{"compound": "wurtzite CoO(0001) with 5.7 bridging OH per nm² (a model of native cobalt oxide)", "system": "reaction RuCpEt(CO)2 → Ru(C5H5)Et(CO)* + CO (RuCpEt(CO)2 = dicarbonyl(cyclopentadienyl)(ethyl)ruthenium), lateral cell area: 1.40 nm²", "method": "rev-vdW-DF2//r2SCAN+rVV10", "remark": "not checked against measurements; this method nearly closes the oxide's gap", "reaction energy to the adsorbed products, relative to the separated reactants [eV]": 0.35}
{"compound": "a-MoO3 with 4.1 OH/nm² (Mo native oxide model)", "system": "reaction Ru(EtCp)2 → C14H17Ru* + H* (by C-H scission; Ru(EtCp)2 = bis(ethylcyclopentadienyl)ruthenium) at a full inhibitor layer of pyridine (bound by pyridine → C5H4N* + H*; 2.0 per nm²), less one molecule per cell,, lateral cell area: 1.46 nm²", "method": "optB88-vdW//r2SCAN+rVV10", "remark": "not checked against measurements; one patch of a glass that a learned potential made", "reaction energy to the adsorbed products, relative to the separated reactants [eV]": 0.43}
{"compound": "OH-terminated amorphous SiO2 (4.1 OH nm⁻²)", "system": "reaction O-[C5H10F3Si]* + Ru(EtCp)2 → O-Ru(EtCp)* + [C5H10F3Si]EtCp (Ru(EtCp)2 = bis(ethylcyclopentadienyl)ruthenium) at a full inhibitor layer of (dimethylamino)dimethyl(3,3,3-trifluoropropyl)silane (bound by SiMe2(C2H4CF3)(NMe2) + H* → SiC5H10F3* + C2H7N; 2.1 per nm²), less one molecule per cell,, lateral cell area: 1.45 nm²", "method": "rev-vdW-DF2//r2SCAN+rVV10", "remark": "not checked against measurements; one patch of a glass that a learned potential made; the slab has a lower form", "reaction energy to the adsorbed products, relative to the separated reactants [eV]": 2.03}
{"compound": "disordered RuO2 layer on Ru(0001), with 3.8 OH per nm² (a model of ruthenium's native oxide)", "system": "reaction RuCpEt(CO)2 → C9H9O2Ru* + H* (by C-H scission; RuCpEt(CO)2 = dicarbonyl(cyclopentadienyl)(ethyl)ruthenium), 1.57 nm² cell", "method": "rev-vdW-DF2//r2SCAN+rVV10", "remark": "not checked against measurements; its electronic state is in doubt; one patch of a glass that a learned potential made", "reaction energy to the adsorbed products, relative to the separated reactants [eV]": -1.43}